First-principles data

Calculations on a Zn atom (with a share of the trapped electrons; neighbours O at 1.94, 2.03 and 2.13 Å; nearest metal Zn at 2.48 Å; 6.02 Å from the defect) at interstitial H (charge -1; as a hydroxyl; nearest metals Zn at 2.3 Å, In at 2.4 Å, Zn at 2.4 Å, Zn at 2.5 Å and Zn at 2.8 Å) in amorphous form of InGaZnO4 with HSE06 ΔSCF on r²SCAN geometries (remark: not checked against measurements; a learned potential made the glass; it may ionize in a larger cell; metals trap two of the electrons, and in HSE06 such forms are almost never as stable as charge +1; includes a lasting rearrangement of the glass; without the cell's charged background, about 0.2 eV higher per unit of positive charge) yield a Zn 2p binding energy relative to the average for zinc in the defect-free film of -1.06 eV.